Simulation summary

| compound | functional | result |
|---|---|---|
| AlH2F on the Al/Ru-terminated (110) surface of RuAl | rev-vdW-DF2 | ZPE change on adsorption 0.02 eV; Bader charge on the adsorbate (net) 0.54 e; work function shift on adsorption at 1 adsorbate per 1.01 nm² 0.49 eV; wavenumber of the stiffest harmonic adsorbate mode 1771 cm^-1 |
| AlF adsorbed on the Rh (100) facet | rev-vdW-DF2 | ZPE change on adsorption 0.05 eV; Bader charge on the adsorbate (net) 1.12 e; work function shift on adsorption at 1 adsorbate per 1.16 nm² 0.50 eV; wavenumber of the stiffest harmonic adsorbate mode 814 cm^-1 |
| Al(CH3)ClI on Al/Cu-terminated θ-CuAl2(101) | rev-vdW-DF2 | ZPE change on adsorption 0 eV; Bader charge on the adsorbate (net) -0.26 e; work function shift on adsorption at 1 adsorbate per 1.41 nm² 0.03 eV; wavenumber of the stiffest harmonic adsorbate mode 3015 cm^-1 |